At the LDA level, Ir4S3OCl4 (P3m1) (remark: doubtful: the cell and its end members may not have kept one structure) shows an IrSCl–IrOCl mixing energy (P3m1 endmembers as reference) of 10.65 meV atom⁻¹.
At the r2SCAN level, Ir₂SOCl₂ (Pm, monoclinic) (remark: doubtful: it includes the strain energy of another functional's geometry) shows an IrSCl–IrOCl mixing energy (P3m1 endmembers as reference) of 3.912 meV atom⁻¹.